DFT results

amorphous Al2O3 with 7.2×10¹⁴ OH/cm², (3-aminopropyl)triethoxysilane adsorbed, lateral cell area 1.11 nm², under 10 Pa of gas by transition-state theory on optB88-vdW//r2SCAN+rVV10 (remark: not checked against measurements; crowded by its periodic images; one patch of a glass that a learned potential made; the slab has a lower form) -> lg θ_eq for molecular adsorption at 250 °C, with no reactions considered 0.0
TaNF3* → TaNF2* + F* on the N-terminated ε-TaN(10-11) surface by RPBE//rev-vdW-DF2 -> transition-state energy relative to the adsorbed reactant 0.21 eV
gaseous Ir(Me-amd)2, name: bis(N,N'-dimethylacetamidinato)iridium by r2SCAN-D4//ωB97X-D3(BJ) (remark: not checked against measurements; more diffuse functions might bind the anion more) -> adiabatic EA 0.06 eV, anion VDE 0.19 eV
(2×1)-reconstructed Si0.5Ge0.5(100) surface with each dimer atom terminated by one hydrogen atom, etch step (*Ge)2(*GeH)Si(OH) + H2O(g) + H2O(g) → (*Ge)(*GeH)Si(OH)2 + *GeH + H2O(g) (H2O breaking the Si-Ge back bond, with a second H2O as the proton's relay), Si site, starting coordination 1 O (1.66 Å) + 3 Ge (2.39, 2.39, 2.46 Å), rupture of the 2.39 Å bond, lateral cell area 1.22 nm² by r2SCAN+rVV10 (remark: one random arrangement of the alloy) -> interatomic distance between the newly bonded Si and O atoms in the product 1.65 angstrom, interatomic distance between the newly bonded Ge and H atoms in the product 1.54 angstrom
deposition of MoSi2(s) from Mo(CO)6(g) and 2 SiH3CH3(g), releasing 6 CO(g), 2 H2(g) and 2 CH4(g) by r2SCAN+rVV10//rev-vdW-DF2 (remark: this method missed its lab check, putting depositions too far uphill) -> ΔE_elec of reaction 2.90 eV, reaction free energy ΔG(T = 200 °C, p_i = 1 bar for each gas) -1.65 eV, reaction free energy ΔG(T = 300 °C, p_i = 1 bar for each gas) -2.54 eV, reaction free energy ΔG(T = 400 °C, p_i = 1 bar for each gas) -3.41 eV
hydroxylated monoclinic ZrO2(-111), with 4.5 bridging OH per nm², reaction [C2H3O2]* + Ru(tmm)(CO)3 → [C2H3O2]Ru(tmm)(CO)2* + CO (Ru(tmm)(CO)3 = tricarbonyl(trimethylenemethane)ruthenium) at a full inhibitor layer of acetic acid (bound by AcOH + OH* → C2H3O2* + H2O; 4.5 per nm²), 1.33 nm² cell, gas at 10 Pa by transition-state theory on r2SCAN+rVV10 (remark: not checked against measurements; with estimated vibrations) -> log10 of the site-normalised net rate (s⁻¹) at 150 °C, parallel reactions not considered -17.8, log10 of the site-normalised net rate (s⁻¹) at 250 °C, parallel reactions not considered -14.5, log10 of the site-normalised net rate (s⁻¹) at 350 °C, parallel reactions not considered -12.3
gas-phase reaction In(NH2) → In + NH2 by r2SCAN-D4//PBE0-D3(BJ) (remark: not checked against measurements; spin-orbit coupling is treated only roughly) -> bond dissociation enthalpy at 298 K 288.1 kJ/mol
wurtzite-structure GaN with 33.3% of its cation sites occupied by Lu, (0001) layer biaxially strained by +1%, one quasi-random Ga32Lu16N48 structure, one polar domain by r2SCAN+rVV10 (remark: not checked against measurements) -> C11 253 GPa, C12 128 GPa, C13 118 GPa, C33 210 GPa, C44 76 GPa
interstitially incorporated Cu in amorphous Zr2Al2O7, charge state +1, averaged over cells by r2SCAN (remark: not checked against measurements; a learned potential made the glass) -> diffusion barrier for 10 Å of travel starting at the global-minimum site 1.49 eV
wurtzite-structure Al0.75Sc0.25N with 2.08% of its cation sites occupied by B, zero pressure, single Al35Sc12BN48 SQS realization, uniform (no nucleation or domain walls) switching through the layered hexagonal structure by PBEsol (remark: not checked against measurements) -> transition-state energy for polarization switching, relative to the initial polar state 88.9 meV per formula unit, energy offset of the reversed-polarization state from the starting state, without dopant migration 0.5 meV per formula unit
(110) face of Mo carrying half a monolayer of O adatoms in threefold hollows with 2×1 periodicity, following adsorptive uptake of 10.7 F per nm², simulation cell with a 1.12 nm² cross-section parallel to the surface by r2SCAN+rVV10 (remark: a rebuilt layer, which a real surface needn't reach; from a provisional projection) -> average ICOHP of uncleaved molybdenum–oxygen back bonds before the surface is modified (raised surface Mo with 5 added F attached) -3.59 eV, average ICOHP of the intact Mo–O back bonds after modification for a lifted surface Mo atom bonded to 5 added F -7.40 eV
amorphous indium gallium zinc oxide with an atomic ratio of In:Ga:Zn = 1:2:1, O atom (bonded to 3 Ga; 3.74 Å from the defect) at interstitial H (charge -1; as H on metal; nearest metals Ga at 1.6 Å, Zn at 2.1 Å, Ga at 2.7 Å, Ga at 3.1 Å and Ga at 3.2 Å) by HSE06 on r2SCAN geometries (remark: such values missed their lab check; a learned potential made the glass; usually not the lowest form at this charge; includes a lasting rearrangement of the glass) -> electric quadrupole coupling constant C_Q of the O-17 nucleus 5.75 MHz
amorphous SiO2 with 4.1 OH per nm², C atom (in a molecule with no bond to the surface; bonded to H, C and N; one of 2 alike) of intact adsorbed imidazole, coverage 0.69 per nm² by r2SCAN ΔSCF on r2SCAN+rVV10 geometries (remark: its lab check passed, but had no case like this; one small patch, and a learned potential made the glass; the surface is metastable, as it has a lower form) -> C 1s core-electron binding energy (CEBE) from the adsorbate-free substrate's vacuum level on a scale anchored to one measured line 290.78 eV
V_O + 2 F near the a-Al2O3/a-InGaZnO4 interface, in the amorphous Al2O3, 0.4 Å away from interface 2 by HSE06 (remark: one site in one model; includes a wider rearrangement of the stack; an unsure charge correction; a lower structure may be missing; not checked against measurements) -> BE (positive if bound) vs. 2 separate interstitial F 4.2 Å into a-Al2O3, E_F set at the a-InGaZnO4 VBM 1.97 eV, binding energy, positive = bound, referenced to 2 separate F interstitial atoms 4.2 Å into the amorphous Al2O3, at E_F = E_mid(a-InGaZnO4) 1.97 eV, E_bind (>0 if bound) with respect to 2 separate F_i at 4.2 Å inside a-Al2O3, E_F at the a-InGaZnO4 conduction-band minimum 1.97 eV
monolayer MoS2, after adsorbing 8.6 H per nm², reaction 1/2 H2(g) → H(surface), 1.40 nm² cell by HSE06//r2SCAN+rVV10 (remark: not checked against measurements; a rebuilt layer, which a real surface needn't reach) -> average ΔE of reaction over the coverage range from zero to the present coverage 0.93 eV, mean reaction energy between 5.7 nm⁻² and this coverage 0.03 eV
the gas-phase reaction RuHF2 → RuF + HF by ωB97M-V//PBE0-D3(BJ) (remark: not checked against measurements; the saddle lies below the separated products) -> single-step enthalpy barrier at 298 K 142.6 kJ/mol, Gibbs free energy of activation at 298 K and 1 bar (one step) 141 kJ/mol, Gibbs free energy of activation at 500 K and 1 bar (one step) 140 kJ/mol, Gibbs free energy of activation at 700 K and 1 bar (one step) 140 kJ/mol
clean Si(001)-(2×1) surface with one Sb substituted just below the reaction site, reaction PH3(g) → PH2* + H* (dissociative adsorption) at the two atoms of one dimer (bare Si and bare Si), cell cross-section 2.36 nm² parallel to the surface by r2SCAN+rVV10 -> interatomic distance of the newly created P-Si bond in the reaction product 2.27 angstrom, interatomic distance of the newly created H-Si bond in the reaction product 1.49 angstrom
4H-SiC, point defect Rh_C, 4H, C(k) site, q = +1 by r2SCAN + T-matrix (remark: not checked against measurements; the defect's scattering is probably a little low; a weak resonance can come from the cell's size) -> ν_res for phonon scattering 2.3 THz
molecular N2 trapped interstitially in an amorphous In/Ga/Zn oxide, In:Ga:Zn = 1:1:2, E_F at the CBM, relative to N2 gas by DD-PBE0 (remark: a learned potential made the glass; not checked against measurements; without dispersion) -> standard deviation of the formation energy across sites adjacent to voids in charge state 0 0.48 eV
gaseous HfCpBr⁻, doublet, anion of: bromo(cyclopentadienyl)hafnium by ωB97X-D3(BJ) -> Hirshfeld charge on Hf -0.09 e, net Hirshfeld charge on the C₅H₅ ligand -0.52 e, Hirshfeld charge on Br -0.40 e, Hirshfeld spin population on the Hf atom 0.79, Hirshfeld spin density on the cyclopentadienyl ligand 0.21, Hirshfeld spin population on the Br atom 0.00
the reaction SiN(CH3)2* → N(CH3)2* + Si* on Si-terminated HfSi(210) (axes b < c < a) by harmonic transition-state theory on RPBE//rev-vdW-DF2 -> log₁₀ of the forward rate constant k_f (s⁻¹) at 200 °C 5.9, log₁₀ of the forward rate constant k_f (s⁻¹) at 300 °C 7.3, log₁₀ of the forward rate constant k_f (s⁻¹) at 400 °C 8.2, log10 of the backward rate constant in site⁻¹ s⁻¹ at 300 °C and unit coverages 6.4
Y-substituted ZnO (P63mc, Zn-site dopant fraction 6.25%, dopant concentration 2.6×10²¹ cm⁻³), periodic neutral impurities, r2SCAN lattice of the undoped host, spin-orbit coupling neglected by HSE06 on r2SCAN geometries (remark: not checked against measurements) -> doped-to-undoped band velocity ratio at the Fermi surface, corrected for supercell band folding 1.04, fraction of spectral weight remaining in the unfolded band at the Fermi surface (FS) 93 %, Y contribution to the band at the Fermi level 3.7 %, replaced-atom character of the undoped band at the Fermi surface 2.7 %
one He atom on free-standing graphene with a six-atom hole (one ring) whose 6 rim atoms each carry one H by rev-vdW-DF2 on r2SCAN+rVV10 geometries (remark: r2SCAN+rVV10 missed its lab check on the few such cases measured; partly strain, at r2SCAN+rVV10's lattice constant) -> energy of the penetration transition state with respect to the free gas 0.46 eV, permeation barrier from the physisorbed state 0.48 eV
SiH(CH3)2* dissociation into SiHCH3* and CH3* on Ni(111) by RPBE//rev-vdW-DF2 (remark: not checked against measurements) -> Δ_rE for separately adsorbed species 0.24 eV
P42/nmc tetragonal Hf0.5Zr0.5O2, Sr on 6.25% of cation sites, compensating O vacancies on 3.12% of O sites, fully relaxed, single Hf15Zr15Sr2O62 SQS by r2SCAN (remark: not checked against measurements; the tetragonal cell is distorted, and is tetragonal only on average) -> short lattice constant of the pseudocubic cell 5.121 angstrom, intermediate pseudocubic lattice constant 5.132 angstrom, largest of the three pseudocubic cell lengths 5.186 angstrom
hydroxylated monoclinic HfO2(001), with 7.6 bridging OH per nm², reaction O-Hf(NEtMe)3* + H2O → O-Hf(NEtMe)2(OH)* + HNEtMe (co-reactant's ligand exchange; following O-H* + Hf(NEtMe)4 → O-Hf(NEtMe)3* + HNEtMe; the grafted Hf is bonded to two O and one OH of the surface), 1.06 nm² cell by transition-state theory on rev-vdW-DF2//r2SCAN+rVV10 (remark: r2SCAN+rVV10 missed its lab check on barriers; a higher saddle may lie on the way; the barrier may be largely the molecule's release from another site) -> log10 r (r in s⁻¹ per free site), from the gas phase at 1 Torr and 100 °C 1.0, log10 r (r in s⁻¹ per free site), from the gas phase at 1 Torr and 200 °C 1.2, log10 r (r in s⁻¹ per free site), from the gas phase at 1 Torr and 300 °C 1.3, log10 r (r in s⁻¹ per free site), from the gas phase at 1 Torr and 400 °C 1.4, log₁₀ of the first-order rate constant for reaction from the adsorbed state, in s⁻¹, at 100 °C 1.5, log₁₀ of the first-order rate constant for reaction from the adsorbed state, in s⁻¹, at 200 °C 3.9
bare W(110) versus amorphous SiO2 with 4.1 OH per nm², initial uptake of triethylaluminium after the inhibitor aniline (100 Pa; a full layer wherever it stays), precursor at 10 Pa by transition-state theory on optB88-vdW//r2SCAN+rVV10 (no better than guessing on published processes) (remark: r2SCAN+rVV10 missed its lab check on sticking probabilities; first steps on ideal surfaces, not a film's selectivity; one patch of a glass that a learned potential made; the slab has a lower form; this approach missed its lab check on selectivity; uptake on W(110) may be too high) -> log10 of the relative uptake rate on W(110) versus SiO2 at 150 °C 0.0, log10 of the relative uptake rate on W(110) versus SiO2 at 250 °C 0.0
O3≡Si• dangling bond near the SiO2/Si(001) interface, 3.1 Å into the amorphous SiO2 from interface 1, total charge 0, reaction: Si• + H2 → Si-H + H by LC-ωPBE (remark: one path at one site in one model; the same calculation in HSE06 missed its lab check) -> forward barrier height 0.53 eV
the gas-phase dissociation SiMe2(OSiH3)⁻ → SiMe2 + SiH3O⁻ by ωB97M-V//ωB97X-D3(BJ) (remark: not checked against measurements) -> E_diss at 0 K 2.49 eV
gaseous Mo(NtBu)2Me, name: bis(tert-butylimido)(methyl)molybdenum by binary-encounter-Bethe (BEB) theory on Hartree-Fock orbitals with an ωB97M-V threshold (remark: not checked against measurements; Hartree-Fock's electronic state may differ from DFT's) -> maximum of the total ionization cross section σ_ion(E) for electron collisions 32.3 Å², position of the maximum in the electron ionisation cross-section 76 eV
amorphous oxide of In and Zn in the atomic ratio 1:1, O atom (bonded to 3 In and 1 Zn; 3.66 Å from the defect) at an O vacancy holding two H (charge +2; as one H on metal and a hydroxyl; the missing O was bonded to 2 In and 1 Zn; nearest metals Zn at 1.9 Å, In at 2.0 Å, In at 2.3 Å, In at 3.2 Å and In at 3.4 Å) by HSE06 on r2SCAN geometries (remark: such values missed their lab check; a learned potential made the glass) -> electric quadrupole coupling constant C_Q of the O-17 nucleus -1.95 MHz
interstitial H atom in the vicinity of the a-ZrO2/a-Al2O3 interface, 2.8 Å deep in the amorphous ZrO2 measured from interface #1, number of bonds: 1 to O for charge +1 e, 2 to Zr for charge -1 e by HSE06 (remark: one site in one model; a metastable level; the H stays a proton, with its electrons on the stack's own atoms; this method missed its lab check) -> 0/-1 trap level above the valence band edge of amorphous ZrO2 3.24 eV, conduction band minimum of amorphous ZrO2 minus the (0/-1) charge transition level 1.82 eV, 0/-1 trap level above the valence band edge of amorphous Al2O3 3.28 eV, conduction band minimum of amorphous Al2O3 minus the (0/-1) charge transition level 2.16 eV